Computed values

Compound & Case & Functional & Remark & Isotropic hyperfine constant a(²⁹Si) [MHz] & ²⁹Si anisotropic hyperfine parameter b (with A∥ = a + 2b) [MHz] \\
\hline
3C-SiC & nickel substituting for silicon, 3C polytype, charge -1, spin 3/2, about Td symmetry, nucleus: Si with 4 C at 1.88 to 1.89 Å, 6.16 Å from the atom with the most spin, mean of 12 alike & DD-PBE0 on HSE06 geometries & the isotropic part lacks core polarization & -0.42 & -0.18 \\